[MS2] Zn3HgSSeTe2 [#8] (remark: doubtful: it includes the strain energy of another functional's geometry): Hg4SSeTe2–Zn4SSeTe2 mixing energy (I-42m endmembers as reference) = 4.785 meV atom⁻¹